First-principles data

Within r2SCAN+rVV10, an N atom (in C2H8N, which has no bond to the surface; bonded to 2 H and 2 C; donating 2 H bonds to O) of reacted HNMe2 (turned into C2H8N (with H from the slab, with no bond to the surface)) on anatase TiO2(001) hydroxylated to 4.7 terminal OH groups/nm² (adsorption density 0.78 nm⁻²) (remark: the real surface's full reconstruction is left out; other products may be lower) is found to have a shortest N–H bond of 1.05 Å, a longest N-H bond distance of 1.06 Å, a N–C bond length of 1.48 Å, a minimum d(H···A) for hydrogen bonds donated to O of 1.60 Å and a height h above the top non-H atom of the adsorbate-free slab of 1.6 Å.